Simulation summary

We ran HSE06 on the IrFeYSi<sub>2</sub>(100) surface in I-4m2 (8.0 Å film) and found that its computed electronic band gap is 0.00 eV.
When Cs<sub>2</sub>IBr<sub>3</sub> in Cm is calculated with HSE06, the computed electronic band gap is 3.18 eV.